## spinel cobalt manganite
r2SCAN+U results
incompressibility: 155 GPa

## β-dimolybdenum nitride, (105) facet
DFT (r2SCAN) results
workfunction: 3.83 eV
measured: Mo2N (phase not stated): work function = 5.33 eV